First-principles data

Task: estimate the RPBE//r2SCAN+rVV10 result for the reaction O-H* + SiH3(NiPr2) → O-SiH3* + HNiPr2 (first ligand exchange) on Si(100)-(2×1):OH,H (1 OH + 1 H per dimer, all OH on one side of the row) (1.18 nm² supercell) (remark: r2SCAN+rVV10 missed its lab check on barriers).
Answer: transition-state energy above the adsorbed reactants 0.39 eV, energy of the transition state with respect to the infinitely separated reactants 0.77 eV, back-reaction barrier from the surface-bound products 0.93 eV and overall energy barrier including desorption (largest rise from any state to a subsequent one) 0.77 eV

Task: estimate the HSE06 result for a near-interface Si vacancy in SiO₂/Si₀.₇₅Ge₀.₂₅(001) with the Si₀.₇₅Ge₀.₂₅ strained to match Si (interface 2, 2.0 Å into Si₀.₇₅Ge₀.₂₅, 4×Si coordination) (remark: one site in one model; one charge is only metastable; the defect moves or rebonds away from this site; includes a wider rearrangement of the stack; not converged with the cell's size; this method missed its lab check).
Answer: trap energy ET − EV for the 0/-1 transition, with respect to the a-SiO₂ valence band 5.68 eV, Ec − E(0/-1), amorphous SiO₂ 1.79 eV, defect transition level (0/-2) above EV of Si₀.₇₅Ge₀.₂₅ 1.22 eV, energy from the 0/-2 defect transition level up to the Si₀.₇₅Ge₀.₂₅ CBM -0.30 eV, trap energy ET − EV for the 0/-2 transition, with respect to the a-SiO₂ valence band 5.61 eV and Ec − E(0/-2), amorphous SiO₂ 1.86 eV

Q: What does ωB97M-V/SMD//B3LYP-D4 give for HF₂⁻ attack on a Sn(OH)₃-OSn(OH)₃ cluster representing SnO₂ with Sn–O bond rupture in aqueous medium (3 additional explicit waters, etchant concentration 1 mol/L, via initial coordination of the entering group to the metal) (remark: this method missed its lab check; includes the metal's uptake of water; the metal may hold too few waters; forms with a further bridge, which can be much lower, were left out)?
A: The free energy of the pre-reaction complex with respect to the isolated reactants at 25 °C is -50.7 kJ/mol, the G_rel of the Sn–F bond-forming, H-transfer transition state TS1 (25 °C, zero at separated reactants) is -39.1 kJ/mol, the free energy of intermediate 1 (bond not yet cleaved, new ligand other than water bound to the metal) at 25 °C with respect to the separated reactants is -89.1 kJ/mol, the free energy of the Sn–F bond-forming/H-transfer transition state TS2 at 25 °C relative to the reactants at infinite separation is -54.9 kJ/mol, the G(INT2) − G(separated reactants) at 25 °C (bond intact, new non-aqua ligand on the metal) is -124.7 kJ/mol and the Gibbs free energy change from the isolated reactants to transition state 3 (tin–oxygen bond scission) at 25 °C is -80.9 kJ/mol.

Q: What does HSE06 on r2SCAN geometries give for an O atom (bonded to 2 In and 1 Zn; 3.69 Å from the defect) at interstitial H (charge +1; as a hydroxyl; nearest metals Zn at 2.4 Å, Zn at 2.4 Å, In at 2.7 Å, In at 3.4 Å and Ga at 3.5 Å) in a-In–Ga–Zn–O with cation ratio In:Ga:Zn = 2:2:1 (remark: such values missed their lab check; a learned potential made the glass)?
A: The C_Q(¹⁷O) is 6.49 MHz.

Q: What does PBE0-D3(BJ)//ωB97X-D3(BJ) give for the gas-phase dissociation GaCl(NH2)2 → GaCl(NH2) + NH2 (remark: not checked against measurements)?
A: The 0 K bond dissociation energy is 3.63 eV.

Q: What does LAK on r2SCAN geometries give for a Zn atom (bonded to 4 O; 3.71 Å from the defect) at interstitial H (charge -1; as a hydroxyl; nearest metals Zn at 2.3 Å, Zn at 2.5 Å, In at 2.7 Å, In at 2.9 Å and In at 2.9 Å) in amorphous In-Zn mixed oxide with a molar In-to-Zn ratio of 2:1 (remark: such values missed their lab check; a learned potential made the glass; it may ionize in a larger cell; metals trap two of the electrons, and in HSE06 such forms are almost never as stable as charge +1; includes a lasting rearrangement of the glass; the sign means little, as η is near 1)?
A: The C_Q(⁶⁷Zn) is -21.5 MHz.

Q: What does ωB97X-D3(BJ) give for the gas-phase ligand exchange Ru(Me-amd)2(CO)2 + SiH2Cl2 → Ru(Me-amd)Cl(CO)2 + SiH2ClN(C(CH3)(NCH3))(CH3) (Me-amd: N,N'-dimethylacetamidinate)?
A: The bond length r(Ru–N) (reactant 1, reacting bond) is 2.09 Å, the Mayer's bond order for the reacting ruthenium-nitrogen bond in the first-listed reactant is 1.02, the Hirshfeld atomic charge on ruthenium in reactant 1 is 0.42 e, the r(Si-Cl) for the reacting bond of reactant 2 is 2.04 Å, the Mayer bond order of the reacting Si-Cl bond in the second reactant is 1.18 and the Hirshfeld charge of the silicon atom in the second reactant is 0.35 e.

Task: estimate the BEEF-vdW on rescaled rev-vdW-DF2 geometries result for a layer of atomic H on the Al/Sc-terminated Al3Sc(111) surface (H coverage of 10.3 atoms/nm²) (remark: the same calculation in rev-vdW-DF2 missed its lab check on pure metals).
Answer: mean adsorption energy per H atom (H taken from gaseous ½ H2, negative if exothermic) -0.16 eV

Task: estimate the r2SCAN+rVV10 result for the reaction O-MoF5* + H2O → O-MoF4(OH)* + HF (co-reactant's ligand exchange; following O-H* + MoF6 → O-MoF5* + HF; the grafted Mo is bonded to one O of the surface) on (0001)-oriented α-Al₂O₃ with a hydroxylated surface, 15.3 bridge-bonded OH per nm² (1.37 nm² surface cell) (remark: other bonds change too).
Answer: change in zero-point energy from the separated reactants to the separated products 0.00 eV

Q: What does HSE06 give for Si incorporated on the Al sublattice in 2H-AlN (charge 0, spin 1/2, about Cs symmetry, nucleus: Al with 4 N at 1.88 to 1.91 Å, 5.22 Å from the atom with the most spin, mean of 2 alike) (remark: this charge is never the stable one)?
A: The ²⁷Al quadrupolar coupling constant is 2.37 MHz, the EFG asymmetry parameter η is 0.41, the N↑ − N↓ in the atom's Voronoi cell is 0.009 electrons, the spin-up minus spin-down s occupation in the atom's PAW sphere is 0.004 electrons and the p-orbital spin population in the atom's PAW sphere is 0.002 electrons.

Task: estimate the r2SCAN + Landauer transport result for the CsCl-type NiAl(110) / one sheet of 2H-TaS2 / CsCl-type NiAl(110) junction (stack given bottom to top, 4:5:4 coincidence cells, strain up to 1.4%, sequential in-plane rotations 25° then 25° of the close-packed rows relative to the layer below, sheet referenced to its zigzag rows) (remark: this method missed its lab check on sharp joins of pure metals; an idealized interface).
Answer: resistance-area product 10.8 fΩ m², ⟨R⟩, average electron reflection probability 91.7 % and Landauer G/A 0.08473 ×10¹⁵ S/m²

Q: What does ωB97M-V/SMD//B3LYP-D4 give for the aqueous cleavage of the Si-O bond of Si(OSiH3)2(CH3)-OSiH3 (a cluster model of a low-k organosilicate) by H2F3⁻ (3 further explicit waters, etchant at 1 mol/L, associative path) (remark: this method missed its lab check)?
A: The gas-phase electronic component of the free-energy barrier at 25 °C is -85.3 kJ/mol, the continuum solvation correction ΔΔG_solv to the free-energy barrier at 25 °C is 69.7 kJ/mol, the contribution of the zero-point energy change to the free energy of activation at 25 °C is 15.4 kJ/mol, the thermal enthalpy correction to ΔG‡ (excluding ZPE) at 25 °C is -5.0 kJ/mol and the ΔG‡ − ΔH‡ at 25 °C (entropic term, −TΔS‡) is 70.7 kJ/mol.

Q: What does r2SCAN+rVV10//rev-vdW-DF2 give for the SiH₄ adsorbate on the CoSi(100) slab with mixed Co–Si termination and a pre-existing Co adlayer of 20.5 atoms/nm² (surface cell area 1.17 nm²) (remark: the same calculation in rev-vdW-DF2 missed its lab check on clean surfaces; the energy of spin polarization is rev-vdW-DF2's; it may split as it lands; the slab's lower magnetic state isn't used)?
A: The E_ads (negative if bound) is -2.18 eV.

Q: What does HSE06 on r2SCAN+rVV10 geometries give for the 180° domain wall on (11-20) in wurtzite GaN (the armchair inversion boundary, at +4% biaxial strain across the polar axis) (remark: not checked against measurements; small changes of the gap are unreliable)?
A: The computed energy gap (of a single domain, on the supercell's k-mesh) is 2.7 eV, the computed energy gap (with the walls, on the supercell's k-mesh) is 2.6 eV, the valence-band offset relative to a single domain is 0.03 eV and the ΔE_CBM (vs. single domain) is 0.01 eV.

Q: What does r2SCAN give for an In atom (bonded to 6 O at 2.08 to 2.27 Å) in amorphous In-Ga mixed oxide with a molar In-to-Ga ratio of 3:1 (undefected host, quenched structure no. 3) (remark: such values missed their lab check, which had only other elements; a learned potential made the glass)?
A: The ¹¹⁵In C_Q is 181 MHz and the EFG asymmetry parameter η is 0.30.

Task: estimate the PBE0-D3(BJ)//ωB97X-D3(BJ) result for the gas-phase dissociative electron attachment e⁻ + SiMe3(OEt) → SiMe2(OEt) + CH3⁻ (remark: not checked against measurements).
Answer: thermodynamic threshold energy at 0 K 3.90 eV

Q: What does PBEsol give for a cluster of 4 Ag atoms on Ru(0001) precovered with 0.25 ML of O at hcp sites in a (2×2) pattern (adsorption only, no surface reaction) (remark: the same calculation in r2SCAN+rVV10 missed its lab check)?
A: The energy of the heaped or upright form less the flat-lying form is 0.21 eV.

Q: What does r2SCAN+rVV10 give for an antiparallel bilayer of ZrSe2 sliding from AbC AcB to AbC BaC stacking (under a vertical pressure of 1 GPa, sites lettered from the bottom, anions in capitals) (remark: this method missed its lab check)?
A: The domain wall (DW) width (shear type, Frenkel-Kontorova estimate) is 3.76 nm.

Q: What does HSE06//r2SCAN+rVV10 give for the reaction O(surface) + 2 HBr(g) → 2 Br(surface) + H2O(g) on initially clean amorphous HfO₂ with 2.5 O atoms per nm² each replaced by 2 Br (1.20 nm² surface cell) (remark: not checked against measurements; a rebuilt layer, which a real surface needn't reach; one patch of a glass that a learned potential made)?
A: The mean energy of reaction for building up this coverage from zero is -1.64 eV and the mean energy of reaction for raising the coverage from 0.8 per nm² to this value is -1.18 eV.

Task: estimate the r2SCAN+rVV10 result for the reaction Ga-O + H2 → Ga-H + H-O of one molecule with one Ga-O bond in amorphous InGaZnO4 (at one 2.11 Å bond picked as typical, with the attacked Ga bonded to 5 O, and the leaving O to 1 Zn, 2 In and 1 Ga at angles of 98°, 110° and 139° to the bond) (remark: a learned potential made the glass; other bonds change too; reducing the cations instead may be far more favourable).
Answer: zero-point correction to ETS, with the free gas and the empty glass as reference 0.21 eV and change in zero-point energy on reaction (from the free molecule and the empty glass) 0.22 eV

Task: estimate the r2SCAN-D4//PBE0-D3(BJ) result for the gas-phase reaction GaF3 + H2O → GaF2(OH) + HF (remark: not checked against measurements).
Answer: 298 K reaction enthalpy 15.5 kJ/mol

Q: What does HSE06 on r2SCAN geometries give for an O atom (bonded to 1 In and 2 Ga; 3.23 Å from the defect) at an O vacancy holding one H (charge -1; as H on metal; the missing O was bonded to 1 In and 2 Ga; nearest metals Ga at 1.9 Å, In at 2.0 Å, Ga at 2.4 Å, Ga at 3.4 Å and Ga at 3.6 Å) in amorphous In-Ga mixed oxide with a molar In-to-Ga ratio of 1:5 (remark: such values missed their lab check; a learned potential made the glass; metals trap two of the electrons, and in HSE06 such forms are almost never as stable as charge +1)?
A: The C_Q(¹⁷O) is 4.86 MHz.

Task: estimate the r2SCAN+rVV10 result for a Si DB with three C nearest neighbours near the interface of SiO₂/4H-SiC, polar faces (0.8 Å into the 4H-SiC from interface 1, the Si face, (0001), of 4H-SiC against SiO2, total charge 0, reaction: Si• + HF → Si-F + H) (remark: one path at one site in one model; the released atom ends up bonded, not free; more than one step, with one saddle converged; not checked against measurements).
Answer: apparent reaction barrier measured from the isolated neutral dangling bond and gaseous HF 0.54 eV

Q: What does LDA give for orthorhombic perovskite TbScO₃?
A: The ε(0) (at 0 K) is 24.

Q: What does RPBE//rev-vdW-DF2 give for the W(110) surface reaction step Al(CH₃)₂(s) + WOF₄(s) → Al(CH₃)₂F(s) + WOF₃(s), with (s) denoting an adsorbed surface species (remark: only an estimate, as no saddle converged)?
A: The transition-state energy relative to the separately adsorbed reactants is 0.25 eV.

Task: estimate the ωB97M-V/SMD//B3LYP-D4 with no outer waters result for aqueous [VO(C2O4)(OH)(H2O)2] (distorted octahedral, singlet, ligand bound by 2 carboxyl O; ligand, in any protonation state: oxalate).
Answer: highest occupied MO energy -10.350 eV, E_LUMO (possibly a diffuse state) -1.367 eV, solvation energy from a continuum solvent model -193.6 kJ/mol and electric dipole moment 17.57 D

Q: What does HSE06 give for O2 on Se's site in free-standing monolayer PdSe2 (pentagonal) (remark: a hybrid suits the metal reservoir poorly; not checked against measurements)?
A: The neutral-state formation energy with gaseous O₂ and solid selenium as the reference phases is 0.00 eV.

Task: estimate the r2SCAN result for interstitial H in non-crystalline In-Zn oxide of metal ratio In:Zn = 1:3 (q = +1, H attached to an O that binds Zn at 1.94 Å, 1.98 Å and 2.04 Å, with the second-nearest O 1.52 Å from H) (remark: a learned potential made the glass; this method's wavenumbers just missed their lab check).
Answer: harmonic O–H stretch wavenumber 2557 1/cm, length of the O–H bond 1.026 Å and Bader atomic charge of H 0.63 e

Q: What does transition-state theory with Eckart tunneling on ωB97M-V//ωB97X-D3(BJ) give for the gas-phase reaction MoO2Br2 + SiCl(OSiH3)3 → MoO(OSi(OSiH3)3)Br2Cl (second reactant: a molecular model of a chloride; surface modeled: silica) (remark: not checked against measurements; another of the model's groups binds in the highest saddle, which may lie too low)?
A: The log10 of the per-collision reaction probability at 100 °C in the high-pressure limit is -20.0, the log10 of the per-collision reaction probability at 200 °C in the high-pressure limit is -17.5, the log10 of the per-collision reaction probability at 300 °C in the high-pressure limit is -15.9 and the log10 of the per-collision reaction probability at 400 °C in the high-pressure limit is -14.8.

Q: What does r2SCAN give for H on O's site in a stack of monoclinic HfO₂(001) between Ti₃AlC(001) electrodes (in m-HfO₂, 8.7 Å from the outermost atomic plane of the electrode at interface 1, coordinated by 3 Hf, 7.5×10¹³ cm⁻²) (remark: one site in one model; far spins add noise; not checked against measurements)?
A: The ΔEf at the gate-electrode Fermi level, H₂ and O₂ molecules as references is 5.94 eV.

Q: What does r2SCAN+rVV10 give for a free-standing (112) film of 8 cation layers cut from tetragonal (P42/nmc) Hf0.5Zr0.5O2 (indexed on a 3.6 × 3.6 × 5.2 Å cell, Hf and Zr in alternate planes, with 4 H2O taken up on each face per 37 Å² cell) (remark: not checked against measurements; it may have no barrier to the lower form; only metastable)?
A: The CN_eff (cation layer 1 from the surface, two-face average) is 7.1, the CN_eff (cation layer 2 from the surface, two-face average) is 5.8, the CN_eff (cation layer 3 from the surface, two-face average) is 6.5 and the CN_eff (cation layer 4 from the surface, two-face average) is 6.5.

Task: estimate the DD-RSH-CAM result for Cl incorporated on the O sublattice in Dy₂O₃ (Ia3̄) (remark: a lower state may be missing; the host's gap may be too wide; this method missed its lab check; 4f levels left out).
Answer: (+1/0) donor level above the valence band 5.70 eV, (+1/0) donor level below the conduction band 1.04 eV, (0/−1) acceptor level above the valence band 6.44 eV and (0/−1) acceptor level below the conduction band 0.30 eV